First-principles data

[r2SCAN+U] tetragonal SrLaTi₂O₆ [No. 121]: interband ε2 (3 eV) = 0.14, interband ε2 (5 eV) = 4.9
[r2SCAN meta-GGA] tetragonal V₂CoPtH [No. 123]: interband ε2 (3 eV) = 21, interband ε2 (5 eV) = 6.7
[r2SCAN meta-GGA] orthorhombic DyNiGa [No. 62]: interband ε2 (0.5 eV) = 82, interband ε2 (0.75 eV) = 62, interband ε2 (1 eV) = 39, interband ε2 (1.25 eV) = 23, interband ε2 (1.5 eV) = 20, interband ε2 (2 eV) = 19
[r2SCAN meta-GGA] orthorhombic Sc₄SnCBi [No. 63]: interband ε2 (3 eV) = 13, interband ε2 (5 eV) = 9.4
[r2SCAN meta-GGA] cubic Mg₂Ni₆C [No. 225]: interband ε2 (3 eV) = 11, interband ε2 (5 eV) = 5.8
[r2SCAN meta-GGA] cubic EuCu [No. 221]: interband ε2 (3 eV) = 9.7, interband ε2 (5 eV) = 5.2
[r2SCAN meta-GGA] tetragonal DySe₂ [No. 129]: interband ε2 (3 eV) = 2.1, interband ε2 (5 eV) = 12
[r2SCAN meta-GGA] trigonal Hf₆CO [No. 163]: interband ε2 (0.5 eV) = 52, interband ε2 (0.75 eV) = 50, interband ε2 (1 eV) = 30, interband ε2 (1.25 eV) = 25, interband ε2 (1.5 eV) = 22, interband ε2 (2 eV) = 18